Calculated properties

LAK predicts that monoclinic Na4MgSi2Se6 in #5 (-3% uniaxial strain along [100]) (remark: doubtful) has a mh* (harmonic average over directions) of 1.449 m₀. rVV10 gives triclinic C22H10Cl4N2 in #2 (at 6 GPa) (remark: doubtful) a mh* (harmonic average over directions) of 1.310 m₀. LDA predicts that monoclinic Mg2CdCl6 in #12 has a mh* (harmonic average over directions) of 2.497 m₀. r2SCAN gives Rb2TeBr2Cl2I2 in C2/m (-4.5% uniaxial strain along [010]) a mh* (harmonic average over directions) of 1.245 m₀, an E_strained − E_unstrained of 2.667 meV/atom and an axial stress under uniaxial loading (tensile positive) of -0.436 GPa. r²SCAN+D3(BJ) gives monoclinic C6H5N3OS in #4 (at 6 GPa) (remark: doubtful) a mh* (harmonic average over directions) of 2.831 m₀. r²SCAN+D3(BJ)-ATM gives monoclinic C8H4Cl2N2 in #15 (at 2 GPa) a mh* (harmonic average over directions) of 1.511 m₀. PBEsol gives monoclinic Ca2BiSbO6 in #12 (on the lattice of Ba2BiSbO6) a mh* (harmonic average over directions) of 1.428 m₀. r2SCAN predicts that orthorhombic InAl3P3Sb in #25 (+1% uniaxial strain along [001]) (remark: doubtful) has a mh* (harmonic average over directions) of 0.286 m₀. LDA+U gives NiGe2F6 in C2/m a mh* (harmonic average over directions) of 1.557 m₀ and a max. atomic spin moment ms of 1.775 μ_B. r²SCAN+D3(BJ) gives monoclinic SbS2 in #12 (-3% biaxial strain in the (001) plane) a mh* (harmonic average over directions) of 0.441 m₀, an E_strained − E_unstrained of 13.46 meV/atom and an average in-plane stress (tensile positive) of -3.030 GPa. r2SCAN gives tetragonal ordered InP0.875Sb0.125 in #115 a mh* (harmonic average over directions) of 0.142 m₀, a VRH shear modulus G of 32.38 GPa, a polycrystalline Young's modulus (Hill) of 83.17 GPa, a stiffness matrix element C11 of 114.6 GPa and a stiffness matrix element C12 of 28.19 GPa. r2SCAN predicts that monoclinic Sr3CaCd4O8 in #6 (on the lattice of Sr3CaZn4O8) has a mh* (harmonic average over directions) of 1.384 m₀. TASK predicts that trigonal Ga5Al3Se5S3 in #156 (at 1.5 GPa) has a mh* (harmonic average over directions) of 0.698 m₀. TASK predicts that rhombohedral CsBiSSe in #160 (+0.8% biaxial strain in the (0001) plane) has a mh* (harmonic average over directions) of 1.052 m₀. PBEsol predicts that Hg3HfSe2Br6 in P21/c has a mh* (harmonic average over directions) of 1.187 m₀. PBEsol predicts that chalcopyrite CuBSe2 in I-42d (+0.5% biaxial strain in the (100) plane) has a mh* (harmonic average over directions) of 0.335 m₀, a median optical transition energy E_med of 4.463 eV, an E_strained − E_unstrained of 0.353 meV/atom and an average in-plane stress (tensile positive) of 0.714 GPa. WC gives rutile germanium(IV) oxide a mh* (harmonic average over directions) of 1.228 m₀. GLLB-SC predicts that trigonal PbHgSSe in #156 has a mh* (harmonic average over directions) of 0.587 m₀. LDA predicts that Hf2CN4 in P-3m1 (+2% biaxial strain in the (0001) plane) (remark: doubtful) has a mh* (harmonic average over directions) of 1.158 m₀. LDA predicts that orthorhombic SiI3F in #62 (at 4.5 GPa) (remark: doubtful) has a mh* (harmonic average over directions) of 0.832 m₀. rev-vdW-DF2 gives hexagonal boron nitride in #187 (+3% uniaxial strain along [1-100], other dimensions held) (remark: doubtful) a mh* (harmonic average over directions) of 1.333 m₀. TASK predicts that trigonal MgCd3Zn2Te6 in #156 has a mh* (harmonic average over directions) of 0.396 m₀. r2SCAN predicts that orthorhombic V2MoO8 in #35 has a mh* (harmonic average over directions) of 1.941 m₀ and a median optical transition energy E_med of 4.804 eV. r2SCAN gives tetragonal ordered Cs0.5Na0.5Br in #129 (+1.5% biaxial strain in the (001) plane) (remark: doubtful) a mh* (harmonic average over directions) of 1.855 m₀.